{"formula": "InS", "sg": "R3m", "case": "sheet, 1 layer", "xc": "PBE+D3(BJ)", "mean nearest-neighbour distance [Å]": 2.537, "z_max − z_min of the atomic positions [Å]": 5.191, "a-axis length [Å]": 3.875}
{"formula": "Li₂TaNbO₆", "sg": "R3", "case": "neutral Ta antisite on the Nb site (TaNb), pure-element reservoirs, 40-atom supercell", "xc": "PET-OMat-S (machine-learned potential)", "defect formation enthalpy ΔH_f [eV]": -1.18}